Calculated properties

a-Ga-Zn-O (cation ratio Ga:Zn = 1:5), O atom (bonded to 4 Zn; 3.90 Å from the defect) at interstitial H (charge -1; as H on metal; nearest metals Zn at 1.6 Å, Zn at 1.7 Å, Zn at 3.1 Å, Zn at 3.5 Å and Ga at 3.5 Å) by r²SCAN (remark: not checked against measurements; a learned potential made the glass; usually not the lowest form at this charge; includes a lasting rearrangement of the glass; without the cell's charged background, about 0.2 eV higher per unit of positive charge; with the core hole its sign may differ) -> O 1s XPS binding energy shift (initial-state approximation) referenced to the mean of all O sites in the defect-free film 0.27 eV, change in the atom's initial-state O 1s binding energy on introducing the defect 0.01 eV
cubic Y2O3 (space group Ia-3), Fe on Y's site, charge -2, spin 3/2, on the Y site with 6 O at a mean 2.28 Å, about C1 symmetry, nucleus: O with 4 Y at 2.23 to 2.29 Å, 3.57 Å from the atom with the most spin by HSE06 -> PAW-sphere p spin population of the atom -0.006 electrons